{"compound": "rhombohedral PbSc2RuO6", "space_group": "R3", "method": "PBEsol", "elastic Debye temperature [K]": 404.6}
{"compound": "rhombohedral LiFeSn2O6", "space_group": "R3", "method": "PBEsol", "remark": "not the ground state", "elastic Debye temperature [K]": 479.0}